Computed values

At the r2SCAN meta-GGA level, an O atom (bonded to 1 Ga and 3 Zn; 2.87 Å from the defect) at an O vacancy holding two H (charge 0; as two H on metals; the missing O was bonded to 1 In, 1 Ga and 1 Zn; nearest metals Ga at 1.8 Å, Zn at 2.2 Å, In at 2.3 Å, Zn at 2.8 Å and Ga at 3.6 Å) in InGaZnO4 in the amorphous phase (remark: not checked against measurements; a learned potential made the glass; includes a lasting rearrangement of the glass; with the core hole its sign may differ) shows an initial-state O 1s binding-energy shift (relative to its element's mean in the defect-free film) of 0.18 eV and an initial-state O 1s binding-energy shift (relative to the same atom without the defect) of -0.09 eV.